First-principles data

Q: What does PBE give for vanadium tungsten oxide (VWO5) (Pmm2)?
A: The energy of formation is -2.20 eV per atom.

Q: What does MACE-MPA-0 (machine-learned potential) give for ordered Sn0.6Ge0.3Si0.1 (R3m)?
A: The elastic constant C44 is 13.99 GPa.

Q: What does r²SCAN give for the Ti-Ta-Al compound TiTaAl2 (Pmmm)?
A: The volume is 16.3 Å³ per atom.

Q: What does HSE06@PBE give for ordered SnSe1.25S0.75 (Cm) (+1% biaxial strain in the (010) plane)?
A: The calculated band gap is 1.03 eV.

Q: What does HSE03 give for YBiSc8Ga2N12 (C2/m)?
A: The calculated band gap is 0.00 eV.

Q: What does LDA give for lanthanum yttrium tantalum oxide (LaYTa2O8) (P2)?
A: The lattice constant a is 5.167 Å, the lattice constant b is 5.487 Å, the lattice constant c is 5.344 Å, the density is 7.924 g/cm³, the mean distance to the nearest neighbour is 1.983 Å and the β of the conventional cell is 96.92 °.

Task: estimate the LDA result for GeBiSbTe4 (R3m) (+0.8% uniaxial strain along [1-100]) (remark: doubtful).
Answer: density of states within about 0.2 eV of the Fermi level 0.236 states/eV per atom

Q: What does PBE give for Sr2ZrTiO6 (Amm2)?
A: The volume is 13.6 Å³ per atom.